DFT results

Within r2SCAN, BiSeO [I4/mmm] (remark: doubtful) is found to have a harmonic mean of the directional hole effective masses of 0.627 m_e.
Within r2SCAN, Ca$_3$Zn$_3$BiAs$_2$H$_3$ [R3] is found to have a harmonic mean of the directional hole effective masses of 0.396 m_e.
Within PBEsol, KHgInBr$_6$ [P312] (remark: doubtful) is found to have a harmonic mean of the directional hole effective masses of 2.402 m_e.
Sc$_2$ZnSnO$_6$ [R3] was studied in r2SCAN, where its harmonic mean of the directional hole effective masses equals 1.934 m_e.
Within AK13, SnCd$_2$Hg$_2$Se$_5$ [I-4m2] (remark: doubtful) is found to have a harmonic mean of the directional hole effective masses of 4.262 m_e.
BeCdZnS$_3$ [Cm] was studied in PBEsol, where its harmonic mean of the directional hole effective masses equals 0.454 m_e, its G$_{VRH}$ equals 33.72 GPa, its Hill Young's modulus E$_H$ equals 88.23 GPa, its Poisson's ratio (Hill) equals 0.308 and its v$_L$ (polycrystal) equals 5.416 km/s.
Within LDA, Ca$_3$Li$_2$Zn$_2$P$_4$ [P-3m1] is found to have a harmonic mean of the directional hole effective masses of 0.266 m_e.
Zn$_2$SiO$_4$ [I-42m] was studied in LAK, where its harmonic mean of the directional hole effective masses equals 1.790 m_e.